## Zn3SSeTe [Cm]
DFT (PBEsol) results
Debye characteristic temperature from elastic data: 273.8 K

## rhombohedral Zr2VFe3 [#166]
MS-PBEl results
remark: doubtful
average DOS within approximately ±0.2 eV of the Fermi level: 0.814 states/eV per atom
DOS spin polarization near EF: -1.21 %
maximum spin magnetic moment on a single atom: 1.799 μB

## cubic Mn6AlGaN2 [#225]
DFT-LDA results
net magnetic moment μ: 0.70 Bohr magnetons per atom

## tetragonal NaAlS2 [#119]
revTPSS results
ΔEf: -1.19 eV atom⁻¹

## trigonal TiMo3C2N2 [#164]
HSE06 hybrid DFT results
calculated energy band gap: 0.00 eV

## monoclinic Pd2Cu3 [#12]
HSE06 hybrid DFT results
average DOS within approximately ±0.2 eV of the Fermi level: 0.223 states/eV per atom

## Zn2SnGeN4 [I-4], +0.5% uniaxial strain along [001]
DFT (PBEsol) results
strain energy Es: 0.124 meV per atom
σ_uniaxial (tensile > 0): 0.650 GPa

## monoclinic CuGe2As3 [#9], on the lattice of CuSn2As3
vdW-DF3-opt2 results
calculated energy band gap: 0.00 eV

## LuSc2Co3C6 [C2]
r2SCAN+rVV10 results
V/N: 10.6 Å3/atom

## orthorhombic Rb2PdS2 [#71]
r2SCAN meta-GGA results
remark: without LO-TO splitting
maximum zone-center phonon frequency (no LO-TO splitting): 316 cm^-1

## orthorhombic TiIn [#62]
HSE06 hybrid DFT results
calculated energy band gap: 0.00 eV

## orthorhombic LiNO2 [#44]
AM05 results
ΔEf: -1.11 eV atom⁻¹
lab value: LiNO2 (phase not stated): formation enthalpy = -372.4 kJ/mol, or -0.9649 eV/atom (298 K)

## tetragonal YScInN3 [#107]
DFT (PBEsol) results
bulk modulus: 178 GPa

## tetragonal RePt8 [#139]
GFN1-xTB (tight binding) results
softest optical mode frequency at q = 0 (negative if unstable): -57.33 cm^-1

## rhombohedral CrZnSn2O6 [#146]
DFT (PBEsol) results
softest optical mode frequency at q = 0 (negative if unstable): 94.37 cm^-1

## rhombohedral Be2CdZn2S5 [#160]
DFT (PBEsol) results
hole eff. mass (directional harmonic avg.): 0.646 m₀